## Hf6C2N3 (P-31m)
DFT-r2SCAN results
real relative permittivity (n² − k²) at 633 nm: 4.1
imaginary part of the relative permittivity at 633 nm: 16

## monoclinic In1 Pt4 Rh1 (C2/m)
DFT-r2SCAN results
real relative permittivity (n² − k²) at 633 nm: -13
imaginary part of the relative permittivity at 633 nm: 25

## rhombohedral Ag1 In8 Pt6 (R3̄)
DFT-r2SCAN results
real relative permittivity (n² − k²) at 633 nm: -2.2
imaginary part of the relative permittivity at 633 nm: 23

## orthorhombic Al2 Ta1 (Pnma)
DFT-r2SCAN results
real relative permittivity (n² − k²) at 633 nm: 5.2
imaginary part of the relative permittivity at 633 nm: 25

## orthorhombic Nb1 Ni1 V1 (Amm2)
DFT-r2SCAN results
real relative permittivity (n² − k²) at 633 nm: -2.9
imaginary part of the relative permittivity at 633 nm: 30

## hexagonal Pd3 Sn2 Y1 (P6₃/mmc)
DFT-r2SCAN results
real relative permittivity (n² − k²) at 633 nm: -4.0
imaginary part of the relative permittivity at 633 nm: 13

## ZrMnAl5 (P4/mmm)
DFT-r2SCAN results
real relative permittivity (n² − k²) at 633 nm: -2.1
imaginary part of the relative permittivity at 633 nm: 23

## hexagonal Sn1 Ta3 Te6 (P6₃/mcm)
r²SCAN+rVV10 results
real relative permittivity (n² − k²) at 633 nm: 11
imaginary part of the relative permittivity at 633 nm: 10

## monoclinic Ag2 Si4 Y3 (C2/m)
DFT-r2SCAN results
real relative permittivity (n² − k²) at 633 nm: 3.6
imaginary part of the relative permittivity at 633 nm: 17

## tetragonal Mg1 Ru2 Sn2 (P4/mbm)
DFT-r2SCAN results
real relative permittivity (n² − k²) at 633 nm: 2.3
imaginary part of the relative permittivity at 633 nm: 14

## hexagonal ordered PtIn₀.₅Al₀.₅ (P6₃/mmc)
DFT-r2SCAN results
real relative permittivity (n² − k²) at 633 nm: 0.79
imaginary part of the relative permittivity at 633 nm: 20

## orthorhombic Ca1 Ga1 Mg1 Pt1 (Cmc2₁)
DFT-r2SCAN results
real relative permittivity (n² − k²) at 633 nm: -9.9
imaginary part of the relative permittivity at 633 nm: 11

## tetragonal In1 Sc2 Sn2 (P4/mbm)
DFT-r2SCAN results
real relative permittivity (n² − k²) at 633 nm: 3.2
imaginary part of the relative permittivity at 633 nm: 25

## tetragonal La1 O1 P1 Rh1 (P4/nmm)
DFT-r2SCAN results
real relative permittivity (n² − k²) at 633 nm: 11
imaginary part of the relative permittivity at 633 nm: 5.8

## rhombohedral Ag2 La1 Sc2 Sn2 (R3̄m)
DFT-r2SCAN results
real relative permittivity (n² − k²) at 633 nm: 8.6
imaginary part of the relative permittivity at 633 nm: 21

## rhombohedral Ga1 La1 Ni1 Rh1 (R3m)
DFT-r2SCAN results
real relative permittivity (n² − k²) at 633 nm: 0.65
imaginary part of the relative permittivity at 633 nm: 23

## orthorhombic In4 Ir1 S1 (Imma)
DFT-r2SCAN results
real relative permittivity (n² − k²) at 633 nm: 8.3
imaginary part of the relative permittivity at 633 nm: 13

## tetragonal NbRu
DFT-r2SCAN results
real relative permittivity (n² − k²) at 633 nm: 9.2
imaginary part of the relative permittivity at 633 nm: 26

## orthorhombic Au2 Pd1 Sr3 (Cmmm)
DFT-r2SCAN results
real relative permittivity (n² − k²) at 633 nm: -3.6
imaginary part of the relative permittivity at 633 nm: 11

## tetragonal As3 La1 Ni4 (P4/mmm)
DFT-r2SCAN results
real relative permittivity (n² − k²) at 633 nm: -2.5
imaginary part of the relative permittivity at 633 nm: 14

## tetragonal In1 Pd5 Zn2 (I4/mmm)
DFT-r2SCAN results
real relative permittivity (n² − k²) at 633 nm: -9.4
imaginary part of the relative permittivity at 633 nm: 20

## YAu4Zn2 (I4/mmm)
DFT-r2SCAN results
real relative permittivity (n² − k²) at 633 nm: -8.8
imaginary part of the relative permittivity at 633 nm: 19

## Y2Ni3AgSn4 (P-4m2)
DFT-r2SCAN results
real relative permittivity (n² − k²) at 633 nm: 0.89
imaginary part of the relative permittivity at 633 nm: 13

## tetragonal Ba2 Ge4 Pt3 Rh1 (P4̄m2)
DFT-r2SCAN results
real relative permittivity (n² − k²) at 633 nm: -7.7
imaginary part of the relative permittivity at 633 nm: 13